Calculated properties

PPbS<sub>4</sub>Tl [Pnma], substitutional As on the P site, sublattice concentration 1/4
functional: HSE06@PBE
remark: doubtful
theoretical widest gap near the Fermi level: 2.223 eV